Calculated properties

r²SCAN+SOC gives MgTiPt₆ (P4/mmm) a volume of 15 Å³ per atom.

HSE06 gives Cd2SnGeAs4 (I-42m) a volume of 27 Å³ per atom.

SOGGA predicts that KAgCdSeS (P1̄) has a volume of 26 Å³ per atom.

N12 predicts that Mo₃Pb (Pm3̄n) has a volume of 17 Å³ per atom.